1. Bi2Te3-type In2Te3 in R-3m, Na substituting for In, 1 in 14: HSE06 (remark: doubtful: it includes the strain energy of another functional's geometry) substitution energy E_sub 0.1 eV
2. MgPb3Sn2Se6 in P3m1: PET-OMAD-S (machine-learned potential) E_form -0.6 eV per atom
3. TaMo7 in P4/mmm, neutral Mo vacancy (site 3 of 4), 32-atom cell, Ta-rich: GGA-PBEsol formation enthalpy 3.6 eV
4. Fe4Pt4Ni in I4/mmm, (110) surface, 11.4 Å film: PET-OMat-S (machine-learned potential) surface energy σ 2.2 J m-2
5. La2Co3Ir in R-3m: r²SCAN (remark: doubtful: the cells may be in different spin or electronic states, so their differences needn't come from the stated change) formation energy referenced to the Fd-3m phases of LaIr2 and LaCo2 50.52 meV per atom
6. Co4CuGa5 in P4/mmm, (110) slab, 8.0 Å thick film: r²SCAN+rVV10 net spin moment 0.3 μB per atom
7. Zr2WTiTe8 in C2/m, two-dimensional crystal, 2 ML: r²SCAN+rVV10 N(E) within ~0.2 eV of EF 0.577 states/eV per atom
8. ordered Cs0.5K0.5C in Pnma, (010) slab, 14.6 Å thick film: HISS (remark: doubtful: it includes the strain energy of another functional's geometry) surface energy σ 0.3 J m-2
9. BaTeO4 in P21/c, (001) surface, 20.3 Å film: GGA-PBEsol E_vac − E_VBM 5.4 eV
10. Ca2Mg6Y in P6/mmm, (11-20) surface, 13.6 Å film: GGA-PBEsol (remark: doubtful) N(E) within ~0.2 eV of EF 1.066 states/eV per atom
11. TaVO5 in Pnma: BLYP calculated widest gap in the density of states around EF 2.258 eV, calculated energy separation between the highest filled and lowest empty states 2.258 eV
12. Cu5Al in P-62m: EAM (force field) mean atomic volume 12 Å^3/atom
13. Na2LiRhH6 in P-3m1, neutral Li interstitial (Li_i), 60-site supercell: HSE06 calculated widest gap in the density of states around EF 3.734 eV, calculated energy separation between the highest filled and lowest empty states 0.000 eV
14. SnGe5Si8 in Cm, neutral missing Ge atom (VGe) (next to 3 Si and 1 Sn), 42-atom supercell, referenced to the pure elements: GGA-PBEsol formation enthalpy 1.7 eV
15. ordered Sc3In0.5Ga0.5 in P4/mmm, neutral missing Sc atom (VSc) (next to 4 In and 8 Sc), 32-site supercell: r²SCAN (remark: doubtful: the average over energy may be far from the value at the Fermi level itself, and can even change the other way) N(E) within ~0.4 eV of EF 1.304 states/eV per atom
16. Co5Ge3 in P6_3/mcm: LDA net spin moment 0.3 μB per atom
17. CuIn4 in P4/nbm, (001) slab, 17.3 Å thick film: HSE06 (remark: doubtful: it includes the strain energy of another functional's geometry) surface energy σ 0.5 J m-2
18. ordered In0.5Al0.5P0.375As0.625 in Cm, neutral As-on-Al antisite (AsAl) (next to 2 As and 2 P), 32-atom supercell, referenced to the pure elements: LDA (remark: doubtful: it includes the strain energy of another functional's geometry) formation enthalpy 2.3 eV
19. NbMoCu2Al8 in P312: v2-sregTM N(E) within ~0.4 eV of EF 0.603 states/eV per atom
20. CdI2 (cadmium diiodide), Ag-for-Cd substitution (AgCd) in a sheet, substitution level 1/12: r²SCAN total spin moment per cell 1 μ_B, maximum local spin moment 0.180 μ_B
21. RbGaBiH in P3m1, Se-for-Bi substitution (SeBi), substitution level 1/9: r²SCAN cell length a 4.526 Å, unit cell dimension c 6.245 Å, average distance from the dopant site to its 3 nearest neighbors 2.645 Å, per-atom volume change ΔV/V0 -0.496 %
22. Mg4TeS3 in Amm2: SOGGA E_form -1.1 eV per atom
23. MgIrGe in P4/nmm, (100) surface, 6.1 Å film: r²SCAN surface energy σ 1.4 J m-2
24. GaAl2As3 in P6_3mc, P-for-As substitution (PAs) (next to 4 Al), substitution level 1/24: HSE06 calculated widest gap in the density of states around EF 1.858 eV, calculated energy separation between the highest filled and lowest empty states 1.858 eV